Calculated properties

With WC, we obtain for NbCu2 in Immm, #71 (remark: without LO-TO splitting) a highest phonon wavenumber at q = 0 (without LO–TO splitting) of 235 1/cm.